Calculated properties

compound & symmetry & system & theory & remark & result \\
\hline
monoclinic BaO3Pd(100) surface & C2/m, No. 12 & 9.7 Å thick & r²SCAN & - & valence band maximum below the vacuum level 3.98 eV \\
BaPd5 & P6/mmm & Cd substituting for Pd (6-fold site), 1 in 30 & PBEsol & - & DOS near E_F (about ±0.4 eV) 0.831 states/eV per atom \\
monoclinic thallium(I) metaphosphate (TlPO3) & P21/c, No. 14 & (001) face, 6.0 Å thick & HSE12s & - & valence band maximum below the vacuum level 7.71 eV \\
triclinic Ag4Al5(100) surface & P-1, No. 2 & 8.1 Å thick & r²SCAN & doubtful & DOS near E_F (about ±0.2 eV) 0.388 states/eV per atom \\
Zr3Ge2SiN8 & Imm2 & neutral Ge vacancy, 28-atom cell, from the pure elements & PBEsol & doubtful: the cell, or its vacuum, may be too small for this result & E_f 3.07 eV \\
cubic GaMgPd2 & Fm-3m, No. 225 & neutral Ga vacancy defect, 32-atom supercell, referenced to the pure elements & BEEF-vdW & - & E_f 1.89 eV \\
Li6Sn2SiF18 & P3 & - & evGW0@PBEsol & - & calculated E_gap 10.97 eV \\
triclinic Al9Cu2Pt4 & P-1, No. 2 & Ag substituting for Cu, substitution level 1/4 & LDA & doubtful: it includes the strain energy of another functional's geometry & ΔE_sub 0.45 eV \\
monoclinic Ga2GeMg3O8 & Cm, No. 8 & neutral O vacancy defect (site 1 of 8), 28-atom supercell, referenced to the pure elements & optPBE-vdW & doubtful: it includes the strain energy of another functional's geometry & E_f 4.83 eV \\
rhombohedral H3LiMg(11-20) surface & R-3, No. 148 & 9.9 Å thick & HSE06 & - & separation of the film's two opposite outermost atomic planes 9.174 Å; minimum interatomic distance 1.830 Å \\
tetragonal Al3AuRu2 & P4/mmm, No. 123 & - & r²SCAN & - & mean atomic volume 14.0 Å3/atom \\
monoclinic Hg5Mg2Te7 & Cm, No. 8 & neutral Te vacancy defect (site 1 of 7), 42-atom supercell, referenced to the pure elements & r²SCAN & - & E_f 2.49 eV \\
hexagonal AlCu3La2(10-10) surface & P63/mmc, No. 194 & 9.6 Å thick & vdW-DF3-opt1 & - & E_vac − E_F 2.64 eV \\
Ba2CaPt7B2 & C2/m & neutral Pt interstitial, 36-atom cell, from the pure elements & PBEsol & - & E_f 4.05 eV \\
monoclinic GaHf4N2 & P21/m, No. 11 & neutral Ga vacancy defect, 28-atom supercell, referenced to the pure elements & r2SCAN+D3(BJ) & doubtful: it includes the strain energy of another functional's geometry & E_f 2.16 eV \\
tetragonal AgGe2PdSr & I-4m2, No. 119 & In substituting for Pd, substitution level 1/5 & optB86b-vdW & doubtful: it includes the strain energy of another functional's geometry & ΔE_sub 0.62 eV \\